Simulation summary

formula  symmetry  case  theory  Au quadrupole splitting [mm/s]  Au-site Vzz [×10²¹ V/m²]  gold electric field gradient (EFG) asymmetry parameter
tetragonal Ga2AuCu5  No. 139  gold-197 Mössbauer spectra  r2SCAN  -1.14  -10.7  0.00